Calculated properties

compound & symmetry & system & functional & remark & result & expt. \\
\hline
BaCaTi$_{2}$O$_{6}$ & Fm-3m & - & DFT (PBEsol) & - & formation energy from the elements -3.20 eV/atom & - \\
In$_{2}$Ga$_{2}$AlSb$_{5}$ & Imm2 & +3% biaxial strain parallel to (001) & DFT (PBE) & - & V/N 33.5 Å³ per atom & - \\
KAgF$_{2}$ & P-3m1 & - & PET-MAD-S 1.6 (machine-learned potential) & - & V/N 16.6 Å³ per atom & - \\
Rb$_{2}$BrCl & P4/mmm & - & DFT (PBEsol) & - & formation energy from the elements -1.89 eV/atom & - \\
NaLaHf2O6 & P4/mmm & at 9 GPa & DFT (PBEsol) & - & V/N 12.9 Å³ per atom & - \\
aluminum & Fm-3m & - & MS2 & - & computed band gap 0.00 eV & band gap = 0 eV (a metal, no gap) \\
BiNbC$_{2}$ & R3m & - & PBE+D3(BJ) & - & formation energy from the elements 0.77 eV/atom & - \\
ScGa2AlN4 & Pm & -2% uniaxial strain along [010] & SevenNet-l3i5 (machine-learned potential) & - & E(ε) − E(0) 3.492 meV per atom; uniaxial tensile stress (negative in compression) -4.659 GPa & - \\
GeSi2 & Imma & at 3 GPa & DFT (PBEsol) & - & lattice parameter a 3.859 Å; b lattice parameter 11.58 Å; c-axis lattice parameter 5.455 Å; crystallographic density D$_{x}$ 3.509 g cm⁻³; average nearest-neighbor distance ⟨d$_{NN}$⟩ 2.347 Å; min. Si–1NN distance 2.330 Å & - \\
Sn$_{3}$Ge$_{5}$C$_{2}$ & Imm2 & +3% biaxial strain parallel to (001) & DFT (PBE) & - & lattice parameter a 4.022 Å; b lattice parameter 4.032 Å; c-axis lattice parameter 27.90 Å; crystallographic density D$_{x}$ 5.457 g cm⁻³; average nearest-neighbor distance ⟨d$_{NN}$⟩ 2.379 Å; min. Ge–1NN distance 2.232 Å & - \\
rubidium fluoride & Fm-3m & +2% [110] uniaxial strain & DFT-LDA & - & E(ε) − E(0) 0.679 meV per atom; uniaxial tensile stress (negative in compression) 0.654 GPa & - \\
Sn8S3Se3Te2 & Pm & - & SevenNet-0 (machine-learned potential) & doubtful: it includes the strain energy of another functional's geometry & formation energy from the elements -0.39 eV/atom & - \\